When SrYSi (space group P4/nmm, No. 129) (on the lattice of SrYGa) is calculated with HISS+SOC, the density of states within about 0.2 eV of the Fermi level is 0.663 states/eV per atom.
We ran HSE on CaFeRuGe2 (space group I-4m2, No. 119) and found that its density of states within about 0.2 eV of the Fermi level is 0.252 states/eV per atom, its spin polarisation near the Fermi level is 25.30 %, its shear modulus (Hill average) is 61.88 GPa, its Young's modulus (Hill average) is 155.7 GPa, its elastic constant C11 is 177.2 GPa and its elastic constant C12 is 74.29 GPa.